Simulation summary

* In2Al2PSb3 (P3m1): BLYP formation energy -0.33 eV/atom